Simulation summary

## hexagonal InGaBiI(10-10) surface in No. 186, 8.8 Å film
PBE+D3 results
remark: doubtful
density of states within about 0.2 eV of the Fermi level: 0.092 states/eV per atom

## monoclinic Hf2ZrS3Se3 in No. 8
PBE+D3(BJ) results
remark: doubtful
mean electron mass: 0.51 electron masses

## trigonal ordered In0.5Ga0.5Se in No. 164
PET-MAD-S 1.6+D3(BJ) (machine-learned potential) results
volume: 26.9 Å³ per atom

## LiNO2 in Imm2
DFT-PBE results
static permittivity: 19.1